Crystal; Space group; System; Method; Remark; Result
In₂Si₉C₉O₄; P3m1; nonmagnetic calculation; r2SCAN+rVV10; -; volume 11 Å³/atom
NiCaAs; I4₁md; -; r2SCAN+rVV10; -; energy of formation -0.9 eV/atom
TlAlO2; R-3m; -; DFT (r2SCAN); -; calculated band gap 0.0 eV
Ni6GaTe2; Cmmm; -; DFT (r2SCAN); -; net moment 0.0 μB/atom
WCrBi₄O₁₂; C2; -; r2SCAN+U; -; net moment 0.0 μB/atom
HfCd; P4/mmm; -; DFT (r2SCAN); -; net moment 0.0 μB/atom
Nb₄O₅N₃; Pmm2; -; DFT (r2SCAN); -; bulk modulus 189 GPa
Tl2Ga2SiSe6; I4/mcm; -; r2SCAN+rVV10; -; energy of formation -0.6 eV/atom
Y2Ge3O9; P63/m; carriers: electrons; HSE06 with spin-orbit coupling where it matters, over all directions; -; mean electron mass 0.46 m_e
CuNi₃Mg₂; R3̄m; -; DFT (r2SCAN); -; energy of formation -0.1 eV/atom
RhTe; P63/mmc; (10-11) surface; r2SCAN+rVV10; -; surface energy 0.7 J/m2
Zr₃MgN(221); Pm3̄m; -; DFT (r2SCAN); -; surface energy 2.0 J/m2
ordered Hf₀.₅Ti₀.₅C; R3̄m; -; DFT (r2SCAN); -; bulk modulus 250 GPa
HgNa₆Te₃(103); I4/mmm; -; r2SCAN+rVV10; -; surface energy 0.3 J/m2
NaCaPd6; P63/mmc; -; DFT (r2SCAN); the magnetic order is undecided; "largest atomic moment 0.13 μB; magnetisation 0.06 T; size of the spin polarisation at Fermi level 18 %; lead of parallel spins over the best other order 0.7 meV per magnetic atom"
ordered PtBr₀.₅Cl₁.₅; Cmc2₁; -; hybrid DFT (HSE06); -; volume 31 Å³/atom
double perovskite WZnBa₂O₆; -; -; an optimally tuned hybrid (PBE-based); -; "tuned share of exact exchange at short range 21.3 %; spread of the Wannier function that it's tuned on 1.53 Å²"
Nb₁₃KO₃₃; Pmmm; -; DFT (PBEsol); -; energy of formation -2.7 eV/atom
In₃Zn₇Mg₂Li₃Se₂S₁₃; P1; -; DFT (r2SCAN); -; "shear modulus 24 GPa; Young's modulus 64 GPa"
Ti₂Te₃; Cm; -; DFT (PBEsol); -; energy of formation -0.7 eV/atom
Sr15Ti16GeO48; Fmm2; -; DFT (r2SCAN); -; volume 12 Å³/atom
MoO₃; P2₁2₁2; -; DFT (r2SCAN); -; bulk modulus 44 GPa
MoScO₃; P1̄; -; hybrid DFT (HSE06); -; "calculated least direct gap 2.79 eV; density 5.42 g/cm³"
TaSbO₅(010); P2₁/c; -; DFT (r2SCAN); -; surface energy 1.3 J/m2